Calculated properties

gaseous IrF3, name: iridium trifluoride
functional: PBE0-D3(BJ)//ωB97X-D3(BJ)
remark: the singlet is spin-contaminated, so the true gap is probably about twice this
electronic energy of the singlet state with respect to the triplet state: 0.36 eV